Zn2AsF in R3m, at 15 GPa by r²SCAN => DOS within ~0.2 eV of EF 0.080 states/eV per atom